According to r2SCAN, BaCuIn (C2/m, no. 12) has a density of electronic states g(E) within roughly 0.2 eV on either side of the Fermi level of 0.613 states/eV per atom.

According to r2SCAN, ordered Ti$_{0.25}$Zr$_{0.75}$Rh (Pmmm, no. 47) has a density of electronic states g(E) within roughly 0.2 eV on either side of the Fermi level of 0.857 states/eV per atom.

According to r2SCAN, Mg$_{2}$Ni$_{2}$Si$_{3}$ (C2/m, no. 12) (at 4 GPa) has a density of electronic states g(E) within roughly 0.2 eV on either side of the Fermi level of 0.272 states/eV per atom.

At the LDA level, SrAlBi$_{2}$ (P4/mmm, no. 123) shows a density of electronic states g(E) within roughly 0.2 eV on either side of the Fermi level of 0.399 states/eV per atom and a ⟨v$_{F}$⟩ of 8.484 10⁵ m/s.